Simulation summary

Q: What does r2SCAN+rVV10 give for the reaction O-Si(nPr)Cl2* + H → O-Si(nPr)Cl* + HCl (ligand's removal by a hydrogen atom; following O-H* + Si(nPr)Cl3 → O-Si(nPr)Cl2* + HCl; the grafted Si is bonded to one O of the surface) on α-cristobalite SiO$_{2}$(101) terminated by 4.9 non-geminal single silanol groups per nm² (1.63 nm² cell)?
A: The ΔZPE‡ (transition state minus adsorbed state) is 0.05 eV, the ZPE(TS) − ZPE(separated reactants) is 0.07 eV, the ΔZPE_ads before reaction is 0.02 eV and the zero-point vibrational energy (ZPVE) correction to the reaction energy between separated reactants and separated products is 0.12 eV.